1. triclinic K2Mn7Fe4O20(OH)2 (space group P1): r2SCAN+U shear modulus of elasticity 75.9 GPa, Young modulus 195 GPa
2. tetragonal Cu3Be2O5 (space group P4_2/mmc): r2SCAN+U shear modulus of elasticity 42 GPa, Young modulus 117 GPa
3. rhombohedral Sr3N2 (tristrontium dinitride) (space group R-3c): r2SCAN shear modulus of elasticity 27 GPa, Young modulus 70 GPa
4. monoclinic MoTc2B2 (space group C2/m): PBEsol shear modulus of elasticity 173.6 GPa, Young modulus 443 GPa
5. Ag2ZnIn (space group P4/mmm): r2SCAN+rVV10 shear modulus of elasticity 23 GPa, Young modulus 64 GPa
6. orthorhombic Ti4B2N (space group Pmn2_1): r2SCAN shear modulus of elasticity 167 GPa, Young modulus 395 GPa
7. triclinic SnPO3Cl3 (space group P-1): r2SCAN shear modulus of elasticity 5 GPa, Young modulus 11 GPa
8. hexagonal Ti2GeN (space group P6_3/mmc): r2SCAN shear modulus of elasticity 95 GPa, Young modulus 242 GPa
9. monoclinic Fe7O11 (space group C2/c): r2SCAN+U shear modulus of elasticity 85 GPa, Young modulus 224 GPa
10. NaYSn (space group P4/nmm): r2SCAN shear modulus of elasticity 27 GPa, Young modulus 66 GPa
11. rhombohedral LaCuO3: r2SCAN+U shear modulus of elasticity 70 GPa, Young modulus 186 GPa
12. hexagonal Mn3Rh3Si2B (space group P-62m): r2SCAN shear modulus of elasticity 95 GPa, Young modulus 241 GPa
13. hexagonal Fe3Ni2Si3 (space group P6_3/mcm): r2SCAN shear modulus of elasticity 86 GPa, Young modulus 225 GPa
14. monoclinic Ti3Fe4Ge6 (space group P2_1/m): PBEsol shear modulus of elasticity 56 GPa, Young modulus 149 GPa
15. Ca3Pm3TlSnN2 (space group R-3m): r2SCAN+rVV10 shear modulus of elasticity 56.9 GPa, Young modulus 135 GPa
16. In4C4PH12F13 (space group R3m): r2SCAN shear modulus of elasticity 24 GPa, Young modulus 63 GPa
17. Fe3GaO4F4 (space group Pmc21): r2SCAN+U shear modulus of elasticity 39 GPa, Young modulus 104 GPa
18. hexagonal Li2NiMo3N6 (space group P6_322): r2SCAN shear modulus of elasticity 109 GPa, Young modulus 277 GPa
19. tetragonal Mn9Rh9C2 (space group P4_2/m): r2SCAN shear modulus of elasticity 88.4 GPa, Young modulus 229 GPa
20. trigonal Fe3BeSi2 (space group P-3m1): PBEsol shear modulus of elasticity 144.9 GPa, Young modulus 365 GPa
21. quartz-type aluminum orthoarsenate: r2SCAN+rVV10 shear modulus of elasticity 27 GPa, Young modulus 65 GPa
22. tetragonal MnFeB2 (space group I4_1md): PBEsol shear modulus of elasticity 186 GPa, Young modulus 461 GPa
23. Na10Ni7Al12O36 (space group C2/m): r2SCAN shear modulus of elasticity 76 GPa, Young modulus 190 GPa
24. rhombohedral ZnMoN2 (space group R3m): r2SCAN shear modulus of elasticity 112 GPa, Young modulus 295 GPa